Computed values

B4 ZnO, N replacing O (N(O)), charge 0, spin 1/2, about Cs symmetry, nucleus: Zn with 1 N at 1.96 Å and 3 O at 1.97 to 1.99 Å, 1.96 Å from the atom with the most spin by DFT-HSE06 (remark: its structure isn't quite that of the measured centre; the isotropic part lacks core polarization) => isotropic ⁶⁷Zn hyperfine coupling a -14.7 MHz, axial ⁶⁷Zn hyperfine coupling b (A∥ = a + 2b) 4.15 MHz